Calculated properties

When F₄Mn₃O₂ (Pmn2₁, no. 31) is calculated with r2SCAN meta-GGA, the calculated VBM–CBM gap is 0.00 eV.